compound & symmetry & method & remark & result \\
\hline
SrRuO$_3$(010)/HoTl(110) & - & r²SCAN+rVV10 & - & work of separation 4.56 J/m²; shortest distance across 2.21 Å; contact potential 0.986 eV \\
ferroelectric orthorhombic HfO$_2$(100)/GeS(001) & - & r²SCAN+rVV10 & - & work of separation 0.410 J/m²; shortest distance across 2.80 Å; interface dipole 0.340 eV \\
P-6m2 WN(0001) on P63/mmc BaAgSb(0001) & - & r²SCAN+rVV10 & this method failed a lab check: work of separation & work of separation 1.73 J/m² \\
Ba$_2$MgWO$_6$(100)/BaTe(100) & - & r²SCAN+rVV10 with HSE06 band edges & - & valence offset (film less substrate) -2.84 eV; conduction offset (film less substrate) -0.597 eV \\
KHoS$_2$(0001)/AgAlSe$_2$(101) & - & r²SCAN+rVV10 with HSE06 band edges & 4f levels left out & valence offset (film less substrate) 1.98 eV; conduction offset (film less substrate) 2.85 eV \\
P21/m MoTe2(001) on R-3m YOF(01-12) & - & r²SCAN+rVV10 & - & shortest distance across 3.23 Å; interface dipole -0.0503 eV \\
beta-silicon triboride & - & r2SCAN & - & formation energy -0.04 eV/atom \\
P6222 NbGe2(10-10) on P4mm BaTiO3(110) & - & r²SCAN+rVV10 & this method failed a lab check: work of separation & work of separation 1.63 J/m² \\
Ag(111) contact on K$_2$O(111) & - & r²SCAN+rVV10 with HSE06 band edges & this method failed a lab check: a barrier's change between two metals on one substrate & electron barrier 2.55 eV; hole barrier 0.666 eV \\
CoSi$_2$(110)/La$_2$Zr$_2$O$_7$(110) & - & r²SCAN+rVV10 & - & shortest distance across 1.69 Å; interface dipole 1.87 eV \\
Pt(110)/Na$_2$S(110), coincidence cell 3 & - & r²SCAN+rVV10 & this method failed a lab check: work of separation & work of separation 1.55 J/m² \\
Nb$_3$B$_4$(011)/Dy(0001) & - & r²SCAN+rVV10 & - & work of separation 4.53 J/m²; shortest distance across 2.53 Å; contact potential 2.13 eV \\
bilayer with MoSSe on top of HfSe$_2$ & - & r²SCAN+rVV10 & - & binding energy 15.7 meV/Å²; spacing 3.51 Å; interface dipole -0.0492 eV \\
Ag$_3$Sn(100)/LaCu$_2$(10$\bar{1}$1) & - & r²SCAN+rVV10 & - & work of separation 1.93 J/m²; shortest distance across 2.56 Å; contact potential 1.39 eV \\
monolayer HfSe$_2$/In(101) interface & - & r²SCAN+rVV10 with HSE06 band edges & this method failed a lab check: a barrier's change between two contacts, against spectra & electron barrier 0.182 eV; hole barrier 0.954 eV \\
In$_2$Au$_4$La & I4/mmm & r²SCAN+rVV10 & - & work of adhesion to MgO(001) by r2SCAN+rVV10 0.59 J/m²; energy of the interface with MgO(001) by r2SCAN+rVV10 1.62 J/m²; wetting ratio with MgO(001) by r2SCAN+rVV10 0.31 \\